DFT results

PBE0-D3(BJ) on r²SCAN+rVV10 geometries predicts that one Kr atom in organosilicate glass (SiCOH) with one methyl group to each Si (modelled as Si22C22O33H66) (at one cell's bottleneck, centred 1.75 Å from the nearest atom of the undisturbed glass, closest contact Kr to H 2.79 Å) (remark: not checked against measurements; the glass is a bond-switching model; the barrier is only a lower bound for its path; one of the path's saddles is unconfirmed, so the barrier may be too low) has an E_TS − E_gas for permeation (TS: highest point of the easiest path through the glass, gas: free-gas reference state) of 0.29 eV and a migration barrier from the lowest-energy site to the highest saddle point on the most favorable path through the glass of 0.44 eV.
rev-vdW-DF2 gives the band of the bend of OH bonded to Ga (one mode per cell) at the reacting site before the step O-H* + SiH3(NiPr2) → O-SiH3* + HNiPr2 on OH-terminated amorphous InGaZnO4 (6.9 OH nm⁻²) (simulation cell of 1.2 nm²) (remark: such values missed their lab check in r2SCAN+rVV10; one small patch, and a learned potential made the glass) a vibrational frequency in the harmonic approximation of 872 cm^-1.
PBEsol at r²SCAN's lattice gives the Si-B pair (Si_Al–B_Al) in w-aluminum nitride (charge -1, C1 symmetry, local vibrational mode: the 2nd highest of 4, mainly a stretch of N-B, in a phonon gap) (remark: its lab check passed, but had no case like this) a vibrational frequency in the harmonic approximation of 609 cm^-1.
r²SCAN+rVV10//rev-vdW-DF2 predicts that the reaction CO* → C* + O* on Al-terminated RuAl(100) precovered with 11.2 CO per nm² (A = 1.07 nm²) (remark: the same calculation in rev-vdW-DF2 missed its lab check on clean surfaces' barriers; the surface itself rearranges; it binds differently on the clean surface) has a TS energy shift, covered minus clean surface, gas-referenced of 1.81 eV.
HSE06 at r²SCAN's lattice gives the N-N pair (N_O–N_O) in ferroelectric orthorhombic hafnia (charge +1, at a 3-fold site of O, C1 symmetry, local vibrational mode: the only one, mainly a stretch of N-N) (remark: its lab check passed, but had no case like this) a vibrational frequency in the harmonic approximation of 1154 cm^-1.
r2SCAN meta-GGA gives Ru substituting for Sc at the coincidence interface of Al3Sc(111) with N-terminated TiN(111) (one solute atom per 0.87 nm², matched at 1:4 surface cells, rotated by 0°, TiN strained by -3.4% and -3.4%) (remark: this method missed its lab check; an idealized interface, with no sites tried inside the TiN; the conductor would break within itself first) a free-surface minus interface segregation energy per solute atom (Rice-Wang, negative = embrittling), with the solute on the Al3Sc fracture surface of -0.83 eV and a solute effect on work of separation, ΔW_sep per unit area, solute on the Al3Sc cleavage surface of -0.15 J/m².
r2SCAN meta-GGA predicts that the 8 non-hydroxyl O atoms (those within 4 Å of the defect) at interstitial H (charge -1; as a hydroxyl; nearest metals Ga at 2.3 Å, Zn at 2.4 Å, In at 2.9 Å, Zn at 3.1 Å and In at 3.3 Å) in non-crystalline In–Ga–Zn oxide with [In]:[Ga]:[Zn] = 2:1:2 (remark: not checked against measurements; a learned potential made the glass; the structure isn't a minimum in HSE06; metals trap two of the electrons, and in HSE06 such forms are almost never as stable as charge +1; includes a lasting rearrangement of the glass; without the cell's charged background, about 0.2 eV higher per unit of positive charge) has a mean initial-state chemical shift in O 1s binding energy with respect to the same sites in the defect-free host of 0.06 eV.
HSE06 hybrid DFT predicts that the F-F pair (F_O–F_O) in sinoite (disilicon dinitride oxide) (charge -1, spin 1/2, about Cs symmetry, nucleus: O with 2 Si at 1.63 to 1.64 Å, 3.86 Å from the atom with the most spin, mean of 2 alike) (remark: this charge is never the stable one) has a ¹⁷O A_iso of -4.54 MHz, a ¹⁷O anisotropic HFCC A_aniso (A∥ = A_iso + 2A_aniso) of -0.26 MHz, a nuclear quadrupole coupling constant of ¹⁷O of -5.59 MHz, an electric field gradient asymmetry parameter of 0.07, a local spin population from Voronoi analysis of 0.002 electrons and a spin-up minus spin-down p occupation in the atom's PAW sphere of 0.001 electrons.
PBEsol on r²SCAN+rVV10 geometries gives a freestanding (110)-oriented rutile TiO2 (P42/mnm) film 6 cation layers thick ((2×1) slab cell, clean, 2 La-for-Ti substitution and 1 V_O per 38 Å² surface unit cell, dopants in the surface cation plane) (remark: the same calculation in r2SCAN+rVV10 missed its lab check) an energy of segregation from the slab's innermost layers (negative when energetically favourable) of -0.254 eV per La.
r²SCAN on r²SCAN+rVV10 geometries predicts that an O atom (in C5O5W; bonded to C; 3.6 Å above the adsorbate-free surface's top heavy atom; one of 4 alike) of the adsorbed product of the step W(CO)6 → W(CO)5* + CO on α-cristobalite SiO2(101) with 4.9 single silanols per nm² (coverage 0.61 per nm²) (remark: the product may have lower forms) has a ground-state q_Bader(O) of -1.14 e, a final-state partial charge on O from Bader analysis, including the charge of the core hole of -0.68 e, a gain in QTAIM electron population of the adsorbate due to the core hole (exaggerates the charge transfer) of 0.06 and a difference between the highest and lowest initial-state O 1s shifts of like atoms of 0.08 eV.
r2SCAN meta-GGA predicts that Ga on Zr's site next to Si on Zr's site in monoclinic ZrO2 in P21/c (charge -1) (remark: such values missed their lab check) has an initial-state O 1s core-level shift ΔE_B with respect to the perfect crystal for the atom at 2.9 Å from the defect centre of -0.31 eV, an initial-state O 1s core-level shift ΔE_B with respect to the perfect crystal for the atom at 3.0 Å from the defect centre of 0.20 eV, an initial-state O 1s core-level shift ΔE_B with respect to the perfect crystal for the atom at 3.4 Å from the defect centre of -0.65 eV, an initial-state O 1s core-level shift ΔE_B with respect to the perfect crystal for the atom at 3.6 Å from the defect centre of -0.18 eV, an initial-state O 1s core-level shift ΔE_B with respect to the perfect crystal for the atom at 3.8 Å from the defect centre of -0.82 eV and an initial-state O 1s core-level shift ΔE_B with respect to the perfect crystal for the atom at 4.4 Å from the defect centre of -0.78 eV.
r²SCAN-D4//ωB97X-D3(BJ) predicts that the reactant-complex minimum on the gas-phase potential energy surface for the protolysis ScBr3 + (CH3)2NNH2 → Sc(CH3N(CH3)NH)Br2 + HBr (multiplicity: singlet) (remark: not checked against measurements) has a ΔH(298 K) relative to separated reactants of -183.1 kJ/mol.
r2SCAN meta-GGA gives an O atom (bonded to 2 Ga and 1 Zn; 2.22 Å from the defect) at an O vacancy holding two H (charge 0; as two H on metals; the missing O was bonded to 3 Ga; nearest metals Ga at 1.7 Å, Ga at 1.9 Å, Ga at 2.1 Å, Zn at 2.9 Å and Ga at 3.0 Å) in a-GaZnO (Ga:Zn = 5:1) (remark: not checked against measurements; a learned potential made the glass; with the core hole its sign may differ) an initial-state O 1s core-level shift (CLS) from the mean O binding energy in the defect-free film of -0.34 eV and a defect-induced initial-state shift in the O 1s binding energy of the same atom of -0.07 eV.
RPBE//rev-vdW-DF2 predicts that the elementary step N2O* → N2* + O* on PF3-covered Ru(0001) with 2.9 preadsorbed PF3 per nm² (A = 1.02 nm²) has an activation energy from the adsorbed reactant of 0.01 eV, a reverse activation barrier from the separately adsorbed products of 3.21 eV, a transition-state energy referenced to the vapor-phase reactant of 0.11 eV and a TS energy shift, covered minus clean surface, gas-referenced of 0.23 eV.
r²SCAN-D4/SMD//B3LYP-D4 gives the aqueous cleavage of the Si-Si bond of Si(SiH3)3-SiH3 (a cluster model of silicon) by NH2O⁻ (3 further explicit waters, etchant at 1 mol/L, associative path) (remark: this method missed its lab check) a largest free energy barrier at 25 °C measured from the reactants or any preceding minimum of 93.6 kJ/mol and a decadic logarithm of the Eyring–Polanyi rate per bond in s⁻¹ at 25 °C with etchant at 1 mol dm⁻³ of -3.6.
ωB97M-V/SMD//B3LYP-D4 gives the cleavage of the Sc–O bond by H3PO4 in water for the ScF2(H2O)-OSc(OH)2(H2O) cluster model of Sc2O3 (3 additional explicit water molecules, 1 M etchant, pathway in which the metal first binds the incoming group) (remark: this method missed its lab check; includes the metal's uptake of water; the metal may hold too few waters; forms with a further bridge, which can be much lower, were left out) an electronic energy of the post-reaction complex with respect to the separated reactants of -221.8 kJ/mol.